Task: estimate the r2SCAN meta-GGA result for a Mg3Ni2(110) slab (P4_132) (NSP calculation).
Answer: surface energy 1.10 J/m²

Task: estimate the r2SCAN meta-GGA result for the (013) surface of Rb6Cu3MnTa2Se4S8 (Fddd).
Answer: surface energy 0.22 J/m²